{"formula": "Cu", "case": "(001) slab, about 7 Å thick, with Co for the outermost Cu", "xc": "DFT (PBEsol)", "calculated bandgap [eV]": 0.00}
{"formula": "Ag3Au", "sg": "P63/mmc", "case": "(0001) face, 9.4 Å film", "xc": "DFT (PBEsol)", "calculated bandgap [eV]": 0.00}